Calculated properties

| Compound | Space group | lab value | Functional | Result |
|---|---|---|---|---|
| I<sub>4</sub>Zr | P2/c, #13 | I4Zr (phase not stated): cohesive energy 3.13 eV per atom (heats of formation); I4Zr (α, orthorhombic): density 4.85 g/cm³ | r²SCAN+rVV10 | density 4.85 g/cm³; energy above competing phases -124 meV/atom; cohesive energy 3.39 eV/atom |
| Fe<sub>5</sub>GaPt<sub>6</sub> | Immm, #71 | - | r2SCAN meta-GGA | density 14.97 g/cm³; energy above competing phases 8 meV/atom; cohesive energy 5.42 eV/atom; states at Fermi level 0.46 per eV per atom |
| NdB6 | Pm-3m | density 4.93 g/cm³ (cubic, 298 K) | r2SCAN meta-GGA | density 4.93 g/cm³; energy above competing phases -94 meV/atom; states at Fermi level 0.10 per eV per atom |
| RbTaCl6 | R-3 | - | r²SCAN+rVV10 | density 3.71 g/cm³; energy above competing phases 8 meV/atom; cohesive energy 4.02 eV/atom |
| Br<sub>2</sub>OY<sub>2</sub> | C2/m, #12 | - | r²SCAN+rVV10 | density 4.63 g/cm³; energy above competing phases 38 meV/atom; cohesive energy 5.41 eV/atom; states at Fermi level 0.15 per eV per atom |
| Eu<sub>2</sub>N<sub>3</sub>Si | Cmce, #64 | - | r2SCAN meta-GGA | density 7.42 g/cm³; energy above competing phases -143 meV/atom; cohesive energy 5.33 eV/atom; states at Fermi level 0.93 per eV per atom |
| intermetallic HfZrTc$_{2}$ | Fm-3m | - | r2SCAN meta-GGA | density 11.12 g/cm³; energy above competing phases 0 meV/atom; cohesive energy 6.59 eV/atom; states at Fermi level 0.81 per eV per atom |
| NdOSbZn | P4/nmm, #129 | - | r²SCAN+rVV10 | density 7.05 g/cm³; energy above competing phases -50 meV/atom |